DFT results

[r2SCAN+rVV10] zirconium niobium gallium carbide ZrNbGaC (space group P3m1), P3m1 configuration, 33% heteroatomic pairs: density of states within about 0.4 eV of the Fermi level = 0.328 states/eV per atom, energy relative to the P-6m2 order with 33% unlike pairs = -1.572 meV/atom
[r²SCAN] Cs2Rb2KCuSb2 (space group R-3m), +1% biaxial strain in the (10-10) plane: mean electron mass = 0.22 m_e
[GGA-PBEsol] Ta-Os compound Ta5Os (space group Cmmm): volume = 16.9 Å³/atom
[r²SCAN] SnTiO3 (space group Amm2), on the lattice of GeTiO3: mean electron mass = 1.00 m_e
[HSE] Ga5Sb2AsTe3 (space group Pmm2), constrained to the Ga5Sb2AsSe3 lattice: theoretical band gap = 0.54 eV
[r²SCAN] Fe2NiAl3 (space group P4/mmm): net moment = 0.17 μB/atom
[GGA-PBEsol] Ca3Ni8In (space group R3m), at 20 GPa: density of states within about 0.4 eV of the Fermi level = 0.703 states/eV per atom
[r²SCAN] Ta-Mo compound Ta3Mo5 (space group R32): density of states within about 0.2 eV of the Fermi level = 0.780 states/eV per atom
[GGA-PBEsol] plutonium cobalt silicide PuCo2Si2 (space group Fmmm): density of states within about 0.4 eV of the Fermi level = 1.718 states/eV per atom, largest spin moment on one atom = 4.626 μB
[r²SCAN] Ba2Si3O8 (space group P2_1), (001)-plane biaxial strain: +1.5%: lowest optical phonon at the zone centre (negative if imaginary) = 44.70 cm⁻¹, mean electronic relative permittivity = 2.661, long-wavelength refractive index (mean over directions) = 1.631; vs expt.: unstrained Ba2Si3O8 (P21/c): refractive index = 1.645 (at 589 nm, greatest principal value)
[SevenNet-l3i5 (machine-learned potential)] Eu-Ni compound Eu2Ni3 (space group P-3m1) (remark: doubtful: it relaxed to a cell whose proportions differ from the given one's by over 8%): lowest optical phonon at the zone centre (negative if imaginary) = 35.19 cm⁻¹
[revTPSS] Co-Cu compound Co7Cu (space group Fm-3m): theoretical band gap = 0.00 eV
[GGA-PBEsol] BaCu2S2 (space group I4/mmm), +3.6% shear strain between [001] and [100] (remark: without LO-TO splitting): top optical phonon = 303 cm-1
[r²SCAN] magnesium manganese arsenide Mg6MnAs2 (space group P-62m), P-62m configuration, 50% heteroatomic pairs: density of states within about 0.4 eV of the Fermi level = 0.406 states/eV per atom, spin polarisation near the Fermi level = -62.52 %, largest spin moment on one atom = 4.032 μB
[SevenNet-l3i5 (machine-learned potential)] NbWSi3C5 (space group P3m1): lowest optical phonon at the zone centre (negative if imaginary) = 48.80 cm⁻¹
[HSE] magnesium ruthenium iron oxide Mg2RuFeO6 (space group R3), R3 configuration, 77% heteroatomic pairs (remark: doubtful): largest spin moment on one atom = 4.191 μB
[MACE-MPA-0 (machine-learned potential)] Ti-Cu compound Ti3Cu5 (space group Cmmm) (remark: without LO-TO splitting): top optical phonon = 242 cm-1
[r²SCAN] BaB2PbO6 (space group R-3): energy of formation = -2.36 eV/atom
[HSE] Hf3Nb4N7 (space group C2/m): theoretical band gap = 0.00 eV
[rev-vdW-DF2] Cd3SeTe2 (space group P-3m1): bulk modulus = 55 GPa
[GGA-PBEsol] FeAu2GeSe4 (space group Pmn2_1) (remark: not the ground state): energy of formation = -0.05 eV/atom
[rev-vdW-DF2] ZrMo2O8 (space group C2/m), +1.6% uniaxial strain along [001]: energy relative to the unstrained cell = -0.271 meV/atom, uniaxial stress, positive in tension = 0.087 GPa
[HSE] In3AlRh2Ir2Fe4Hf4 (space group Fmm2) (remark: doubtful): theoretical band gap = 0.64 eV
[MACE-MPA-0 (machine-learned potential)] Ru-Rh-Al compound Ru2RhAl4 (space group R-3m): volume = 14.9 Å³/atom
[GGA-PBEsol] Co-Ag-Cu compound Co3AgCu3 (space group Imm2): density of states within about 0.2 eV of the Fermi level = 0.923 states/eV per atom, spin polarisation near the Fermi level = -64.30 %, largest spin moment on one atom = 1.560 μB
[GGA-PBEsol] Pd-Ag-Au-Zn compound Pd2AgAuZn (space group Cmcm): volume = 15.1 Å³/atom
[rev-vdW-DF2] HfSnTeS3, sheet: density of states within about 0.2 eV of the Fermi level = 0.176 states/eV per atom
[HSE] beta′-RuTa, at 8 GPa: theoretical band gap = 0.00 eV
[r²SCAN] ScNi4Li (space group F-43m): density of states within about 0.2 eV of the Fermi level = 0.874 states/eV per atom
[r²SCAN] SrMnGa3 (space group Pm-3m): net moment = 0.00 μB/atom
[WC] Sr-Au-Al compound SrAu2Al2 (space group P4/nmm): density of states within about 0.2 eV of the Fermi level = 0.439 states/eV per atom
[PET-OMAD-S (machine-learned potential)] niobium molybdenum oxide Nb2MoO8 (space group C2/m): volume = 13.8 Å³/atom